barium ruthenium aluminum oxide Ba2RuAlO6 [Fm-3m] / HSEsol (remark: not the ground state) / computed width of the largest electronic gap close to EF: 1.714 eV / computed occupied-unoccupied gap: 1.714 eV / largest on-site spin moment: 2.010 μB
NbW3Mo2 [P4/mmm], Mn substituting for W (next to 8 W), 1 in 12 / DFT (PBEsol) / electronic DOS in a window of about ±0.4 eV centered on the Fermi energy: 0.565 states/eV per atom / near-EF spin polarization: 9.14 % / total magnetic moment per cell: 0.824 μB / largest on-site spin moment: 1.043 μB
ordered MoS0.5Se0.5Te, V_Te^{×} (site 2 of 2) in a sheet, 36-atom cell / DFT-LDA (remark: doubtful) / conduction band minimum below the vacuum level: 4.44 eV
Nb4VGa3 [I4/mcm] / r2SCAN meta-GGA / V/N: 16.2 Å³/atom
gold gallium telluride AuGaTe2 [P1], I_Te (site 1 of 4), 1 in 12 / optPBE-vdW / computed occupied-unoccupied gap: 0.000 eV
Ba2UMnO6 [Fm-3m], Ta substituting for U, 1 in 4 / SOGGA / computed width of the largest electronic gap close to EF: 0.837 eV / computed occupied-unoccupied gap: 0.000 eV
iron zinc carbide Fe3ZnC [Pm-3m], V_Zn^{×}, 35-atom cell / OFR2 / electronic DOS in a window of about ±0.4 eV centered on the Fermi energy: 0.940 states/eV per atom / near-EF spin polarization: -38.40 % / largest on-site spin moment: 1.833 μB
δ′-Ti2N [I41/amd], As substituting for Ti, 1 in 20 / DFT (PBEsol) / electronic DOS in a window of about ±0.4 eV centered on the Fermi energy: 0.546 states/eV per atom
HfSi2 (hafnium disilicide) [C2/c], Sc_Hf, 1 in 10 / optPBE-vdW (remark: doubtful: it includes the strain energy of another functional's geometry) / substitutional energy: -0.29 eV
Y8CP3S4 [R-3m], La_Y (next to 1 C, 2 P and 3 S), 1 in 16 / HSE06 hybrid DFT / substitutional energy: 0.27 eV
ordered Sn0.25Ge0.75O2 [C2] / r2SCAN0 / computed width of the largest electronic gap close to EF: 5.749 eV / computed occupied-unoccupied gap: 5.749 eV
BaSrSeTe [R3m] / PET-OMAD-S (machine-learned potential) / elastic tensor component C44: 31.09 GPa / Voigt-Reuss-Hill Poisson ratio ν_VRH: 0.247 / polycrystalline longitudinal elastic wave velocity vl: 3.601 km/s / transverse sound velocity vt of the polycrystalline aggregate: 2.088 km/s / Debye temperature ΘD from the average sound velocity: 209.9 K
Na5InS4 [P21/m], Sn substituting for In, 1 in 4 / r2SCAN meta-GGA / substitutional energy: 1.58 eV
ScCo intermetallic [Pm-3m] / SCAN+rVV10 (remark: doubtful: the moment doesn't fit the electron count, so bands are partly filled on this k-mesh) / largest on-site spin moment: 1.100 μB
Ru2CoNi intermetallic [P-6m2] / PET-OMat-S (machine-learned potential) / V/N: 12.4 Å³/atom
Co2Ni3Al5 [C2/m] / MACE-MPA-0 (machine-learned potential) / formation enthalpy: -0.63 eV/atom